| crystal | space group | system | theory | site spin magnetisation (Voronoi-cell integration) [electrons] |
|---|---|---|---|---|
| 4H-SiC | P63mc | As on Si's site next to vanadium (V, which isn't a vacancy) on Si's site, 4H polytype, charge 0, spin 1, on the hexagonal site of Si and the quasi-cubic site of Si, about Cs symmetry, nucleus: Si with 4 C at 1.83 to 1.91 Å, 3.1 Å from the atom with the most spin, mean of 2 alike | PBEsol on HSE06 geometries | 0.013 |